Relaxed structures from a DFT study of interstitial H near the interface of Si3N4 on Si(111)

They can include metastable forms and reference structures, such as a clean host or a free molecule. Learned potentials proposed many of the starting structures, and made any amorphous part.

A periodic cell (H51N166Si344, charge +1), relaxed in HSE06:
561
Lattice="11.5491 13.3358 0 -11.5491 13.3358 0 -0.9832 0.6514 26.3475" pbc="T T T"
Si 1.612 3.388 0.498
Si -4.112 6.504 0.457
Si -0.402 6.685 0.469
Si 1.613 16.726 0.492
Si -4.112 19.839 0.453
Si -0.402 20.02 0.463
Si 3.614 6.924 0.571
Si 3.613 20.258 0.565
Si -5.859 10.205 0.712
Si 1.782 10.185 0.654
Si 5.689 10.204 0.715
Si 11.224 13.649 0.73
Si -0.323 13.651 0.724
Si -6.263 16.937 0.703
Si 5.285 16.936 0.705
Si 1.783 23.518 0.651
Si -8.056 13.524 0.771
Si 3.492 13.526 0.771
Si -2.226 10.236 0.927
Si -2.226 23.57 0.925
Si -2.199 3.385 0.994
Si -2.197 16.721 0.99
Si -4.059 13.52 1.146
Si 7.489 13.52 1.149
Si 1.647 5.687 1.187
Si 1.647 19.023 1.183
Si -0.229 9 1.258
Si -0.229 22.334 1.256
Si -4.07 8.85 1.389
Si 7.48 8.85 1.39
Si -7.862 9.101 1.45
Si 3.686 9.102 1.453
Si -9.971 12.397 1.49
Si -6.079 12.403 1.547
Si 1.577 12.399 1.491
Si 5.468 12.404 1.546
Si -6.099 19.099 1.526
Si 5.448 19.099 1.526
Si -2.216 5.664 1.593
Si -8.056 15.722 1.567
Si 3.491 15.723 1.568
Si -4.28 15.814 1.603
Si 7.268 15.814 1.606
Si -2.216 19 1.589
Si -0.22 2.412 1.717
Si -0.218 15.749 1.713
Si -2.113 12.424 1.795
Si 9.435 12.421 1.798
Si 1.674 5.692 3.668
Si -0.22 9.016 3.714
Si 1.674 19.028 3.665
Si -0.22 22.351 3.713
Si -4.097 8.982 3.79
Si 7.453 8.982 3.791
Si 3.64 9.057 3.813
Si 3.641 22.392 3.811
Si -2.193 5.714 3.931
Si -9.914 12.397 3.862
Si -6.06 12.411 3.887
Si 1.634 12.399 3.862
Si 5.488 12.411 3.887
Si -7.987 15.727 3.912
Si 3.561 15.728 3.913
Si -4.156 15.758 3.941
Si 7.392 15.758 3.943
Si -6.032 19.086 3.889
Si -2.192 19.05 3.928
Si 5.516 19.086 3.889
Si -0.24 2.383 4.026
Si -0.239 15.72 4.023
Si -2.118 12.393 4.076
Si 9.431 12.391 4.079
Si 1.698 7.907 4.533
Si 1.698 21.243 4.532
Si 3.573 4.622 4.631
Si -2.145 7.952 4.617
Si -4.12 11.249 4.596
Si 7.427 11.249 4.597
Si -7.972 11.274 4.61
Si 3.576 11.275 4.611
Si -0.225 17.968 4.65
Si 3.572 17.959 4.632
Si -2.144 21.287 4.619
Si -0.226 4.631 4.652
Si -6.02 7.958 4.676
Si 5.529 7.958 4.675
Si -0.211 11.211 4.682
Si -9.872 14.594 4.741
Si -6.057 14.627 4.706
Si -2.211 14.642 4.745
Si 1.677 14.596 4.743
Si 5.491 14.627 4.707
Si 9.336 14.641 4.747
Si -4.125 17.964 4.712
Si 7.424 17.964 4.714
Si -0.211 24.546 4.682
Si 1.696 7.912 6.928
Si 1.697 21.246 6.926
Si -0.254 4.61 7.018
Si -2.169 7.943 6.981
Si -6.031 7.957 7.028
Si 5.519 7.959 7.027
Si -7.955 11.276 6.955
Si -4.134 11.278 6.97
Si -0.231 11.272 7.022
Si 3.593 11.278 6.954
Si 7.414 11.279 6.971
Si -7.958 17.939 7.019
Si -0.251 17.947 7.015
Si 3.591 17.939 7.019
Si -2.167 21.278 6.984
Si -0.231 24.606 7.022
Si -4.104 4.618 7.057
Si -9.869 14.607 7.086
Si -6.033 14.625 7.056
Si -2.207 14.62 7.093
Si 1.681 14.61 7.088
Si 5.514 14.626 7.057
Si 9.34 14.62 7.094
Si -4.103 17.954 7.056
Si 1.693 10.145 7.716
Si -2.193 10.177 7.71
Si -2.194 23.512 7.709
Si 1.694 23.479 7.715
Si 1.659 3.511 7.844
Si -4.108 6.844 7.79
Si -0.232 6.83 7.752
Si 3.609 6.812 7.797
Si -6.046 10.188 7.798
Si 5.501 10.189 7.797
Si -11.808 13.514 7.838
Si -7.935 13.473 7.796
Si -0.258 13.514 7.839
Si 3.613 13.473 7.798
Si 1.659 16.849 7.849
Si 3.608 20.147 7.8
Si -4.109 20.179 7.791
Si -0.229 20.165 7.755
Si -2.185 3.499 7.864
Si -4.137 13.489 7.861
Si 7.409 13.49 7.864
Si -2.183 16.836 7.86
Si 5.534 16.85 7.86
Si -6.015 16.85 7.858
Si -2.198 10.18 10.032
Si 1.69 10.181 10.039
Si -2.197 23.515 10.032
Si 1.691 23.511 10.037
Si -4.133 6.83 10.139
Si -0.239 6.823 10.098
Si -7.916 13.461 10.13
Si 3.632 13.465 10.131
Si -4.128 20.167 10.142
Si -0.227 20.154 10.102
Si -2.202 3.475 10.243
Si 1.646 3.514 10.222
Si 3.629 6.79 10.167
Si -6.051 10.187 10.162
Si 5.497 10.191 10.161
Si -11.803 13.549 10.209
Si -0.252 13.552 10.21
Si -5.976 16.846 10.246
Si -2.194 16.813 10.237
Si 5.57 16.847 10.247
Si 1.65 16.855 10.226
Si 3.628 20.12 10.169
Si -4.145 13.48 10.255
Si 7.401 13.484 10.258
Si -0.25 9.08 10.713
Si -0.251 22.413 10.712
Si -7.987 9.024 10.835
Si 3.561 9.028 10.836
Si -4.099 9.065 10.838
Si -7.933 15.696 10.828
Si 3.615 15.696 10.835
Si -4.101 22.403 10.836
Si -2.191 5.737 10.867
Si -9.854 12.392 10.868
Si -2.17 12.367 10.88
Si 1.696 12.396 10.876
Si 9.374 12.367 10.88
Si -2.186 19.074 10.865
Si 1.681 5.756 10.983
Si 1.686 19.091 11.011
Si -0.274 2.439 11.119
Si -6.071 12.362 11.109
Si 5.475 12.364 11.113
Si -0.271 15.777 11.12
Si -5.998 19.06 11.106
Si 5.553 19.06 11.108
Si -4.093 15.683 11.151
Si 7.448 15.683 11.164
Si -0.285 9.082 13.001
Si -0.28 22.418 13
Si -7.939 15.679 13.131
Si 3.61 15.694 13.132
Si 3.475 22.38 13.149
Si -2.199 5.803 13.186
Si -4.154 9.081 13.157
Si 3.474 9.054 13.15
Si -2.167 12.342 13.202
Si 9.378 12.345 13.202
Si -9.877 12.438 13.204
Si 1.67 12.455 13.213
Si -2.181 19.144 13.183
Si -4.148 22.421 13.153
Si 1.754 5.825 13.367
Si 1.778 19.144 13.399
Si -6.148 12.318 13.548
Si -0.297 2.562 13.56
Si 5.4 12.325 13.55
Si -4.059 15.645 13.624
Si 7.47 15.642 13.641
Si -0.29 15.907 13.558
Si -5.921 19.09 13.565
Si 5.6 19.072 13.554
Si -2.185 8.043 13.876
Si -0.197 11.255 13.89
Si -2.182 21.382 13.875
Si -0.204 24.591 13.888
Si -6.115 8.092 14.002
Si 5.435 8.114 14.007
Si -4.096 11.249 14.016
Si 7.448 11.252 14.016
Si -9.881 14.684 14.024
Si 1.677 14.706 14.033
Si -7.895 17.853 13.985
Si 1.528 8.078 14.076
Si 3.65 17.82 14.091
Si 1.526 21.402 14.074
Si -0.261 5.032 14.205
Si -8.158 11.118 14.174
Si 3.39 11.129 14.175
Si -0.246 18.37 14.207
Si -3.91 4.651 14.343
Si -2.002 14.394 14.295
Si 9.528 14.395 14.301
Si -6.197 14.564 14.312
Si 5.324 14.556 14.343
Si -3.891 17.986 14.328
H -3.917 11.058 15.487
H 7.634 11.056 15.485
N -1.871 8.208 15.594
N -6.166 8.701 15.622
N 5.393 8.728 15.623
N 0.145 11.221 15.628
N -1.874 21.551 15.593
N 0.148 24.564 15.625
N -9.589 14.76 15.746
N 1.97 14.788 15.739
N 3.541 17.22 15.694
N -8.23 17.268 15.699
H 2.311 4.085 15.787
N -0.53 5.861 15.826
N 1.037 8.43 15.797
N -8.549 10.457 15.814
N 2.999 10.457 15.814
H -4.375 15.41 15.79
H 7.116 15.467 15.806
N -0.541 19.207 15.819
N 1.032 21.771 15.792
N -1.705 13.58 15.857
N 9.839 13.582 15.861
N -3.444 4.795 16.034
H -2.19 9.093 15.973
N -3.439 18.127 16.022
H -2.185 22.442 15.966
N -6.728 14.626 16.058
N 4.793 14.578 16.07
H -5.413 8.359 16.213
H 6.178 8.437 16.198
Si -0.424 7.616 16.315
Si 1.328 10.111 16.323
Si 3.354 15.584 16.311
Si -0.425 20.953 16.311
Si 1.325 23.444 16.318
H -10.067 14.128 16.399
H 1.542 14.123 16.385
Si -8.196 15.477 16.352
Si -1.826 5.004 16.649
Si -7.248 9.571 16.629
Si 4.302 9.588 16.633
Si -1.818 18.344 16.644
H -0.3 3.16 16.679
Si -0.586 12.393 16.665
H -0.287 16.517 16.687
Si -0.592 25.728 16.662
N -4.329 15.542 16.797
N 7.178 15.572 16.816
N -1.264 3.387 16.875
N -1.261 16.727 16.866
Si -2.783 13.367 17.2
Si 8.761 13.368 17.206
Si -4.411 17.24 17.221
N -4.508 13.006 17.27
N 7.043 13.012 17.277
Si 7.119 17.267 17.264
Si -7.542 17.712 17.338
Si 4.041 17.73 17.283
Si -5.568 14.487 17.387
Si 5.95 14.49 17.383
N -5.934 17.852 17.353
H 3.227 7.647 17.51
H -3.355 7.893 17.537
H -8.047 12.356 17.546
N 5.647 17.941 17.503
H 3.24 20.959 17.518
H -3.363 21.225 17.535
H 3.519 12.429 17.584
H 2.002 5.547 17.696
N -6.332 10.571 17.68
N 5.22 10.575 17.69
N -1.884 11.911 17.668
N -10.906 13.062 17.73
N 0.648 13.053 17.731
H 2.015 18.77 17.673
N -1.884 25.246 17.67
N 3.666 8.514 17.795
N 3.665 21.84 17.794
N -8.301 16.193 17.888
N 3.271 16.213 17.892
N -0.701 8.159 18.043
N 0.994 10.403 18.022
Si -4.937 11.499 18.043
Si 6.615 11.508 18.048
N 2.953 18.868 18.041
N -0.706 21.493 18.041
N 0.988 23.739 18.017
N 2.941 5.519 18.07
N -1.969 5.817 18.159
H -11.291 13.857 18.234
H 0.303 13.883 18.206
N -1.981 19.151 18.156
Si -1.9 2.712 18.306
Si -1.901 16.048 18.293
Si -2.269 7.442 18.399
N -2.16 14.374 18.441
N 9.394 14.373 18.445
Si -2.272 20.779 18.394
N -3.698 10.361 18.532
N 7.851 10.361 18.532
N -8.333 12.152 18.496
N 3.22 12.158 18.514
N -3.366 3.615 18.648
N -3.385 16.946 18.631
Si -9.999 11.934 18.707
Si 1.556 11.937 18.713
H -1.505 18.71 18.934
H -1.53 5.364 18.951
Si 0.088 9.344 19.04
N -6.416 14.774 19.006
N 5.138 14.77 19.018
Si 0.088 22.675 19.038
Si -2.307 11.216 19.142
Si -2.307 24.55 19.142
H 0.135 3.533 19.189
Si -7.1 11.156 19.178
Si 4.453 11.162 19.188
H 0.141 16.855 19.17
Si -7.108 8.383 19.303
Si 4.439 8.39 19.306
N -5.417 8.113 19.376
N -0.603 16.23 19.443
N -5.42 21.45 19.374
N -0.594 2.886 19.455
N -5.666 12.068 19.48
N 5.89 12.066 19.491
H -4.221 14.408 19.531
H 7.333 14.417 19.543
Si -7.787 15.881 19.469
Si 3.772 15.896 19.455
Si -4.2 9.251 19.68
Si -4.203 22.589 19.678
Si 3.077 5.586 19.784
Si 3.087 18.915 19.751
Si -2.861 14.001 19.947
H -9.911 15.067 19.927
H 1.65 15.073 19.927
N -3.069 7.779 19.995
N -1.204 10.157 20.006
Si 8.688 14.001 19.951
N -3.073 21.114 19.991
N -1.203 23.49 20.004
Si -3.754 4.175 20.183
N 3.705 7.135 20.156
Si -5.963 13.584 20.166
Si 5.584 13.585 20.174
Si -3.756 17.515 20.168
N 3.712 20.465 20.154
N -4.934 5.414 20.298
N -7.422 9.816 20.265
N 4.125 9.818 20.271
N -2.96 12.327 20.316
N 8.592 12.325 20.317
N -7.472 17.497 20.252
N 4.073 17.499 20.275
N -4.949 18.75 20.263
N 1.187 22.338 20.349
N 1.183 9.003 20.355
N -10.04 11.968 20.439
N 1.509 11.966 20.446
Si -4.716 7.014 20.477
N -9.11 15.327 20.496
N 2.452 15.322 20.498
N 1.533 19.444 20.537
Si -4.715 20.349 20.47
N 1.534 6.109 20.555
Si 2.201 7.698 20.843
H -2.466 7.886 20.816
Si 2.206 21.026 20.831
H -2.469 21.22 20.812
N -2.259 4.524 20.939
N -2.267 17.863 20.929
Si -1.177 3.151 21.029
Si -1.177 16.494 21.017
N -4.344 9.932 21.214
N 7.205 9.93 21.215
N 9.169 15.148 21.163
N -2.385 15.154 21.153
N -4.772 16.579 21.226
N 6.777 16.573 21.235
Si 5.513 17.75 21.229
Si -6.032 17.752 21.223
N -7.179 12.965 21.256
N 4.374 12.956 21.266
Si 1.362 10.489 21.375
Si 1.362 23.821 21.368
Si -8.781 12.514 21.615
Si 2.77 12.515 21.62
N -4.982 14 21.56
N 6.573 13.988 21.569
Si -3.807 11.541 21.712
Si 7.74 11.543 21.713
N 0.345 3.913 21.799
Si -1.336 10.099 21.786
N 0.333 17.254 21.785
Si -1.335 23.435 21.784
Si 0.666 5.574 21.924
Si 0.667 18.912 21.903
Si -7.783 9.65 22.032
Si 3.767 9.652 22.039
Si -3.938 15.3 21.972
Si 7.611 15.295 21.977
N -5.014 7.354 22.149
N -5.013 20.684 22.141
Si -9.478 15.305 22.215
Si 2.086 15.301 22.21
N -8.807 10.94 22.33
N 2.741 10.94 22.338
N 2.72 8.269 22.386
N 2.721 21.604 22.378
Si -2.116 5.039 22.529
N -0.836 6.206 22.533
Si -4.946 8.977 22.546
N 0.148 10.436 22.52
Si -2.116 18.376 22.521
N -0.838 19.543 22.523
Si -4.943 22.308 22.544
N 0.15 23.771 22.515
N -2.427 11.166 22.599
Si -6.06 13.144 22.564
Si 5.492 13.138 22.572
N -2.427 24.5 22.598
N -1.937 8.698 22.759
N -9.119 13.685 22.762
N 2.432 13.682 22.769
N -1.937 22.033 22.755
N -6.355 18.321 22.865
N 5.199 18.32 22.876
N -5.019 11.895 22.994
N 6.532 11.887 23.002
H 2.602 5.485 23.138
N 5.082 9.547 23.063
N -6.469 9.555 23.06
H 2.602 18.82 23.115
N -10.947 15.256 23.195
N 0.611 15.264 23.188
N -8.215 16.035 23.25
N -3.484 5.513 23.327
N 1.684 5.892 23.299
N 3.342 16.032 23.254
N -3.486 18.845 23.321
N 1.684 19.224 23.284
N -1.598 3.602 23.392
Si -5.082 6.112 23.395
N -1.598 16.939 23.385
Si -5.083 19.447 23.392
Si 0.1 3.523 23.498
Si 0.103 16.865 23.487
Si -1.067 7.479 23.66
N -3.737 15.241 23.667
N 7.813 15.239 23.673
Si -1.066 20.812 23.653
Si 1.969 7.551 23.786
Si -2.644 9.923 23.789
Si 1.97 20.881 23.776
Si -2.643 23.256 23.787
N -6.584 13.912 24.005
N 4.968 13.907 24.014
Si -8.248 14.417 24.026
Si 3.304 14.417 24.03
Si -7.149 17.19 24.004
Si 4.404 17.189 24.008
N 0.422 8.213 24.14
N -4.263 9.54 24.075
Si -5.603 10.66 24.064
Si 5.949 10.652 24.068
N 0.423 21.545 24.134
N -4.26 22.866 24.075
Si 0.185 9.948 24.179
Si 0.187 23.28 24.175
Si -2.421 2.667 24.588
Si -5.189 14.863 24.56
Si 6.36 14.861 24.566
Si -2.418 16.004 24.582
N -1.382 10.166 24.91
Si -10.958 15.047 24.904
Si 0.595 15.054 24.897
N -5.945 16.32 24.877
N 5.606 16.318 24.886
N -1.38 23.499 24.907
Si -3.188 5.703 25.009
H 3.895 7.998 24.971
H -9.527 11.192 24.963
H 2.017 11.201 24.963
Si -3.187 19.037 25.004
H 3.897 21.32 24.964
N -1.862 6.875 25.137
N -1.863 20.209 25.131
N 0.633 3.489 25.166
N -4.808 6.452 25.157
N 2.963 7.654 25.178
H 4.955 12.248 25.218
H -6.595 12.256 25.22
N 0.631 16.831 25.159
H -5.264 16.993 25.222
H 6.289 16.991 25.227
N -4.809 19.786 25.152
N 2.961 20.985 25.171
N 1.127 10.832 25.269
H -1.422 11.092 25.315
N -1.191 14.81 25.347
H -8.16 18.913 25.321
H 3.385 18.908 25.323
N 1.129 24.164 25.266
H -1.419 24.425 25.311
N -1.193 1.471 25.353
N 5.069 11.247 25.38
N -6.481 11.254 25.378
N -9.382 14.331 25.382
N 2.166 14.335 25.383
N -7.661 18.034 25.391
N 3.886 18.031 25.395
N -2.996 4.036 25.594
H -3.884 13.322 25.605
H 7.666 13.32 25.61
N -2.997 17.372 25.59
H -3.403 11.272 25.837
H 8.146 11.271 25.835
N -4.48 14.097 25.861
N 7.074 14.097 25.867
